| Crystal | Space group | Theory | Result | experimental value |
|---|---|---|---|---|
| Pd3Zn6Ir2Ru | Cmmm | r2SCAN meta-GGA | volumetric mass density 12.12 g cm⁻³; average nearest-neighbour interatomic distance 2.595 Å; cell parameter a 4.262 Å; length of lattice vector b 12.79 Å; unit-cell parameter c 6.019 Å; mean Ir–neighbor distance (8 nearest neighbors) 2.590 Å | - |
| SnMgTe2 | R-3m | r2SCAN meta-GGA | volumetric mass density 5.607 g cm⁻³; average nearest-neighbour interatomic distance 3.061 Å; cell parameter a 4.363 Å; unit-cell parameter c 42.92 Å; mean distance d_avg of the 6 nearest atoms from the Mg site 3.017 Å | - |
| Al2IBr | C2/m | rVV10 | volumetric mass density 3.020 g cm⁻³; average nearest-neighbour interatomic distance 2.623 Å; cell parameter a 9.237 Å; length of lattice vector b 4.791 Å; unit-cell parameter c 13.46 Å; conventional unit-cell parameter β 105.6 deg | - |
| Mg5SSe4 | R3m | r2SCAN meta-GGA | volumetric mass density 3.052 g cm⁻³; average nearest-neighbour interatomic distance 2.534 Å; cell parameter a 4.163 Å; unit-cell parameter c 51.04 Å; mean distance d_avg of the 4 nearest atoms from the Mg site 2.551 Å | - |
| Ir2Nb3V3 | R32 | r2SCAN meta-GGA | volumetric mass density 11.06 g cm⁻³; average nearest-neighbour interatomic distance 2.546 Å; cell parameter a 7.019 Å; unit-cell parameter c 8.614 Å; mean distance d_avg of the 14 nearest atoms from the V site 2.880 Å | - |
| MgHgSe2 | P3m1 | r2SCAN meta-GGA | volumetric mass density 5.690 g cm⁻³; average nearest-neighbour interatomic distance 2.615 Å; cell parameter a 4.301 Å; unit-cell parameter c 13.95 Å; mean distance d_avg of the 4 nearest atoms from the Mg site 2.594 Å | - |
| In5N4Sb | R3m | r2SCAN meta-GGA | volumetric mass density 6.671 g cm⁻³; average nearest-neighbour interatomic distance 2.231 Å; cell parameter a 3.492 Å; unit-cell parameter c 53.17 Å; mean distance d_avg of the 4 nearest atoms from the N site 2.157 Å | - |
| AuLiPd6Pt4 | I4/mmm | r2SCAN meta-GGA | volumetric mass density 14.95 g cm⁻³; average nearest-neighbour interatomic distance 2.761 Å; cell parameter a 3.909 Å; unit-cell parameter c 23.59 Å; mean distance d_avg of the 12 nearest atoms from the Au site 2.770 Å | - |
| AuAg2Pd6Mg3 | C2/m | r2SCAN meta-GGA | volumetric mass density 9.832 g cm⁻³; average nearest-neighbour interatomic distance 2.764 Å; cell parameter a 9.439 Å; length of lattice vector b 5.844 Å; unit-cell parameter c 6.921 Å; conventional unit-cell parameter β 95.96 deg | - |
| Zn5BeSe6 | P3m1 | r2SCAN meta-GGA | volumetric mass density 5.128 g cm⁻³; average nearest-neighbour interatomic distance 2.397 Å; cell parameter a 3.941 Å; unit-cell parameter c 19.49 Å; mean distance d_avg of the 4 nearest atoms from the Se site 2.422 Å | - |
| TaVC2 | R-3m | r2SCAN meta-GGA | volumetric mass density 10.54 g cm⁻³; average nearest-neighbour interatomic distance 2.144 Å; cell parameter a 3.068 Å; unit-cell parameter c 14.84 Å; mean distance d_avg of the 6 nearest atoms from the V site 2.128 Å | - |
| GaIr2Zr | I4/mmm | r2SCAN meta-GGA | volumetric mass density 14.33 g cm⁻³; average nearest-neighbour interatomic distance 2.760 Å; mean Zr–neighbor distance (12 nearest neighbors) 2.830 Å | - |
| Mg6CdZn2W3 | Fmmm | r2SCAN meta-GGA | volumetric mass density 7.568 g cm⁻³; average nearest-neighbour interatomic distance 2.771 Å; cell parameter a 5.654 Å; length of lattice vector b 8.624 Å; unit-cell parameter c 16.93 Å; mean distance d_avg of the 12 nearest atoms from the Mg site 2.901 Å | - |
| Ga4SeTe5 | R-3m | r2SCAN+rVV10 | volumetric mass density 6.327 g cm⁻³; average nearest-neighbour interatomic distance 2.739 Å; cell parameter a 3.978 Å; unit-cell parameter c 57.23 Å; mean distance d_avg of the 6 nearest atoms from the Ga site 2.805 Å | - |
| Bi2Cd2RbCs | P4mm | r2SCAN meta-GGA | volumetric mass density 6.250 g cm⁻³; average nearest-neighbour interatomic distance 3.306 Å; cell parameter a 5.052 Å; unit-cell parameter c 8.964 Å; mean distance d_avg of the 4 nearest atoms from the Cd site 3.065 Å | - |
| Mg2Hg2Se3Te | R3m | r2SCAN meta-GGA | volumetric mass density 5.719 g cm⁻³; average nearest-neighbour interatomic distance 2.628 Å; cell parameter a 4.388 Å; unit-cell parameter c 42.54 Å; mean distance d_avg of the 4 nearest atoms from the Mg site 2.654 Å | - |
| AlAgSiS4 | I-4 | r2SCAN meta-GGA | volumetric mass density 3.221 g cm⁻³; average nearest-neighbour interatomic distance 2.216 Å; cell parameter a 5.585 Å; unit-cell parameter c 9.626 Å; mean distance d_avg of the 3 nearest atoms from the S site 2.321 Å | - |
| PdNiCaSi2 | I-4m2 | r2SCAN meta-GGA | volumetric mass density 5.322 g cm⁻³; average nearest-neighbour interatomic distance 2.531 Å; cell parameter a 4.082 Å; unit-cell parameter c 9.786 Å; mean distance d_avg of the 4 nearest atoms from the Pd site 2.380 Å | - |
| NiPt3Mn4 | P4/mmm | r2SCAN meta-GGA | volumetric mass density 12.49 g cm⁻³; average nearest-neighbour interatomic distance 2.643 Å; cell parameter a 2.933 Å; unit-cell parameter c 13.35 Å; mean distance d_avg of the 8 nearest atoms from the Pt site 2.701 Å | - |
| CaNa2SiSe4 | I-42m | r2SCAN meta-GGA | volumetric mass density 3.709 g cm⁻³; average nearest-neighbour interatomic distance 2.548 Å; cell parameter a 7.335 Å; unit-cell parameter c 7.155 Å; mean distance d_avg of the 4 nearest atoms from the Ca site 2.926 Å | - |
| YCuP2 | I-4m2 | r2SCAN meta-GGA | volumetric mass density 5.069 g cm⁻³; average nearest-neighbour interatomic distance 2.429 Å; cell parameter a 3.873 Å; unit-cell parameter c 9.363 Å; mean distance d_avg of the 4 nearest atoms from the Cu site 2.291 Å | - |
| NiCu | P-6m2 | r2SCAN meta-GGA | volumetric mass density 9.338 g cm⁻³; average nearest-neighbour interatomic distance 2.470 Å; cell parameter a 2.470 Å; unit-cell parameter c 4.112 Å; mean distance d_avg of the 12 nearest atoms from the Ni site 2.486 Å | - |
| HfTaZn2 | P4/mmm | r2SCAN meta-GGA | volumetric mass density 12.22 g cm⁻³; average nearest-neighbour interatomic distance 2.841 Å; cell parameter a 4.136 Å; unit-cell parameter c 3.896 Å; mean distance d_avg of the 12 nearest atoms from the Zn site 2.869 Å | - |
| Li2CsSb | Fm-3m | DFT (PBEsol) | volumetric mass density 4.117 g cm⁻³; average nearest-neighbour interatomic distance 3.277 Å; cell parameter a 7.567 Å; mean distance d_avg of the 8 nearest atoms from the Cs site 3.277 Å | - |
| AlNi | P213 | r2SCAN meta-GGA | volumetric mass density 5.931 g cm⁻³; average nearest-neighbour interatomic distance 2.389 Å; cell parameter a 4.578 Å; mean distance d_avg of the 13 nearest atoms from the Ni site 2.621 Å | AlNi (Pm-3m): density = 5.86 g/cm³ |
| Pb3HgTe4 | C2/m | r2SCAN meta-GGA | volumetric mass density 8.289 g cm⁻³; average nearest-neighbour interatomic distance 3.143 Å; cell parameter a 15.04 Å; length of lattice vector b 4.528 Å; unit-cell parameter c 7.921 Å; conventional unit-cell parameter β 98.31 deg | - |
| ScSb2Se2S2Br | C2/m | r2SCAN meta-GGA | volumetric mass density 4.707 g cm⁻³; average nearest-neighbour interatomic distance 2.692 Å; cell parameter a 12.78 Å; length of lattice vector b 3.812 Å; unit-cell parameter c 9.713 Å; conventional unit-cell parameter β 118.3 deg | - |
| ZnGeAs2 | R3m | r2SCAN meta-GGA | volumetric mass density 5.250 g cm⁻³; average nearest-neighbour interatomic distance 2.421 Å; cell parameter a 4.019 Å; unit-cell parameter c 19.52 Å; mean distance d_avg of the 4 nearest atoms from the Ge site 2.498 Å | ZnGeAs2 (chalcopyrite, I-42d): density = 5.32 g/cm³ |
| Lu4Te3SeS3 | C2 | r2SCAN meta-GGA | volumetric mass density 7.099 g cm⁻³; average nearest-neighbour interatomic distance 2.713 Å; cell parameter a 6.659 Å; length of lattice vector b 13.67 Å; unit-cell parameter c 6.671 Å; conventional unit-cell parameter β 104.3 deg | - |
| MoSrSe4 | I41/a | r2SCAN meta-GGA | volumetric mass density 4.604 g cm⁻³; average nearest-neighbour interatomic distance 2.467 Å; cell parameter a 6.611 Å; unit-cell parameter c 16.49 Å; mean radius of the first coordination shell around the selenium site 2.319 Å | - |
| Re2WTaP4 | Fmm2 | r2SCAN meta-GGA | volumetric mass density 12.33 g cm⁻³; average nearest-neighbour interatomic distance 2.448 Å; cell parameter a 6.352 Å; length of lattice vector b 6.487 Å; unit-cell parameter c 11.25 Å; mean distance d_avg of the 6 nearest atoms from the Re site 2.451 Å | - |
| Zn2La4O | I4/mmm | DFT (PBEsol) | volumetric mass density 6.459 g cm⁻³; average nearest-neighbour interatomic distance 2.643 Å; cell parameter a 4.980 Å; unit-cell parameter c 14.56 Å; mean distance d_avg of the 5 nearest atoms from the Zn site 3.023 Å | - |